Simulation summary

Task: estimate the r2SCAN meta-GGA result for K2Mg2Cd15 (R-3m).
Answer: calculated band gap E_g 0.00 eV

Task: estimate the HSE06 hybrid DFT result for Mg30CdZnO32 (P4/mmm).
Answer: calculated band gap E_g 5.73 eV

Task: estimate the DD-r2SCANH with spin-orbit coupling result for Ga7BN8 (Cm).
Answer: calculated band gap E_g 3.87 eV

Q: What does r2SCANh give for BaGa2GeS6 (P1)?
A: The calculated band gap E_g is 3.85 eV.
Experimentally, BaGa2GeS6 (trigonal, R3) has a band gap of 3.26 eV.